DFT results

## cubic FeSbV, neutral iron vacancy, 24-atom host supercell
r²SCAN results
remark: doubtful
net spin moment of the cell: 2 μB
largest spin moment on one atom: 1.721 μB

## lutetium trifluoride [P-3m1]
PBE+D3(BJ) results
volume: 14.2 Å³/atom